non-crystalline In-Ga oxide of metal composition In:Ga = 2:1, O atom (bonded to 4 In; 3.03 Å from the defect) at an O vacancy (charge 0; the missing O was bonded to 3 In and 1 Ga; nearest metals In at 1.7 Å, In at 2.0 Å, Ga at 2.2 Å, In at 2.7 Å and Ga at 3.3 Å) by HSE06 on r2SCAN geometries (remark: such values missed their lab check; a learned potential made the glass; includes a lasting rearrangement of the glass) => NQCC C_Q for ¹⁷O 1.13 MHz
a Ge dangling bond (backed by two O and one Ge) near the interface of GeO2 on Ge(001) (model 2), 1.1 Å into the amorphous GeO2 from interface 1, total charge 0, reaction: Ge• + H2 → Ge-H + H by HISS (remark: one path at one site in one model; the products have a lower arrangement; not checked against measurements) => activation energy of the reverse reaction 0.02 eV, energy difference between final and initial states, E_f − E_i 1.12 eV